DFT results

aqueous equilibrium [Ti(OH)4(H2O)2] + H3P2O7⁻ + H⁺ ⇌ [TiO(H2P2O7)(H2O)3] + 2 H2O, ligand, in any protonation state: pyrophosphate
functional: r2SCAN-D4/SMD//B3LYP-D4 with no outer waters and a literature proton hydration energy
remark: not checked against measurements, and ωB97M-V/SMD's mean absolute error on binding constants is 8.1 log units
common logarithm of the reaction equilibrium constant at 25 °C: 14.6

reactant complex of the gas-phase reaction MoH2Cp2 + Si(OSiH3)3 → MoHCp2 + SiH(OSiH3)3, doublet; second reactant: a molecular model of an E′ centre, which is a threefold Si with an unpaired electron; surface modeled: silica
functional: r2SCAN-D4//ωB97X-D3(BJ)
remark: not checked against measurements
enthalpy change from the free reactants at 298 K: -143.9 kJ mol⁻¹

low-density a-InGaZnO<sub>4</sub> (ρ = 5.53 g/cm³), O atom (bonded to 2 In and 1 Zn; 2.96 Å from the defect) at an O vacancy holding one H (charge -1; as H on metal; the missing O was bonded to 4 In; nearest metals In at 1.9 Å, In at 2.0 Å, In at 2.5 Å, In at 2.7 Å and Ga at 3.6 Å)
functional: DFT-r2SCAN
remark: not checked against measurements; a learned potential made the glass; metals trap two of the electrons, and in HSE06 such forms are almost never as stable as charge +1; includes a lasting rearrangement of the glass; without the cell's charged background, about 0.2 eV higher per unit of positive charge; with the core hole its sign may differ
O 1s binding energy shift without final-state effects, relative to the O average in the defect-free film: -0.53 eV
O 1s BE shift (initial state only, same atom, defective minus pristine): -0.12 eV

clean RuAl(110), N atom (bonded to H and 2 C, and to Ru of the surface) of intact adsorbed HNEtMe, 1.00 nm⁻² coverage
functional: r2SCAN ΔSCF on r2SCAN+rVV10 geometries
remark: not checked against measurements
core-level N 1s binding-energy shift (relative to N bonded to H and 2 C in gaseous HNEtMe, after adding the adsorbate-free surface's work function): 0.14 eV
initial-state part of the N 1s shift (relative to N bonded to H and 2 C in gaseous HNEtMe, after adding the adsorbate-free surface's work function): 2.85 eV
final-state (screening) part of the N 1s shift (relative to N bonded to H and 2 C in gaseous HNEtMe, after adding the adsorbate-free surface's work function): -2.71 eV

SiH4 adsorbed on GaN(10-10), with one OH on each top Ga and one H on each top N, coverage 1.01 per nm², intact
functional: r2SCAN+rVV10
remark: not checked against measurements
E<sub>ad</sub> (negative values indicate attraction to the surface): -0.33 eV

amorphous HfO<sub>2</sub> bearing 6.7 fluorine atoms per square nanometer, reaction aniline → NHPh* + H* (by N-H scission), 1.19 nm² surface unit cell, gas-phase pressure of 10 Pa
functional: transition-state theory on r2SCAN+rVV10
remark: this method missed its lab check on sticking probabilities; includes a rearrangement of the surface; one patch of a glass that a learned potential made; the slab has a lower form; with estimated vibrations
Arrhenius activation energy E<sub>a</sub> with the adsorbed state as initial state, T = 250 °C: 1.14 eV
log10 of the prefactor of the reaction from the adsorbed state in s⁻¹ at 250 °C: 12.5
log10(k/s⁻¹) from the adsorbed state at 250 °C: 1.5
base-10 logarithm of the per-site forward rate in s⁻¹ at 250 °C, assuming no reverse reaction: 1.4

silanol-terminated SiO<sub>2</sub> (α-cristobalite, (101) face) with 4.9 single ≡Si–OH sites per nm², Si atom (bonded to 2 H, and to O of the surface) of intact adsorbed SiH2, 0.61 nm⁻² coverage
functional: r2SCAN ΔSCF on r2SCAN+rVV10 geometries
remark: not checked against measurements; at best metastable, as a reacted form is lower
Si 2p3/2 binding energy shift relative to Si bonded to 2 H in gas-phase SiH<sub>2</sub>: -2.24 eV
initial-state Si 2p3/2 chemical shift referenced to Si bonded to 2 H atoms in the free SiH<sub>2</sub> molecule: -0.64 eV
screening term in ΔE<sub>B</sub>(Si 2p3/2) relative to Si bound to 2 H in SiH<sub>2</sub>(g): -1.60 eV

Co at the (10-12)[1-210] symmetric tilt boundary in hexagonal close-packed Ru, sitting substitutionally on Ru positions, solute excess counted as 5.84 solute atoms per nm²
functional: LDA + Landauer transport
remark: the same calculation in r2SCAN missed its lab check on pure metals' clean boundaries; what a magnetic solute adds depends strongly on the functional; the functionals differ on the solute's moment; may not be converged
spin-up specific resistance: 0.953 fΩ m²
spin-down resistance-area product: 0.964 fΩ m²